| Formula | Symmetry | Method | Calculated band gap [eV] |
|---|---|---|---|
| Cs2KBiBr6 | I4/m | DD-RSH-CAM with spin-orbit coupling | 4.84 |
| cubic K3TaTe4 | I-43m, #217 | DFT-HSE06 | 1.86 |